DFT results

At the r²SCAN shifted to the HSE06 gap + spin-orbit coupling level, Rb4U3O8(AsO4)2 in P21/m, No. 11 shows a n∞ of 1.79, an ε∞ of 3.22, a refractive index at 589 nm of 1.83, a long-wavelength birefringence of 0.053, a birefringence at a wavelength of 589 nm of 0.034 and an Abbe's number of 25.
According to r2SCAN, Sr2MgIr4Ge3 in P-4m2, No. 115 has a second-order elastic constant C11 of 199 GPa, a second-order elastic constant C12 of 82.6 GPa, a second-order elastic constant C13 of 103 GPa, a second-order elastic constant C33 of 184 GPa, a second-order elastic constant C44 of 55.2 GPa and a second-order elastic constant C66 of 67.1 GPa.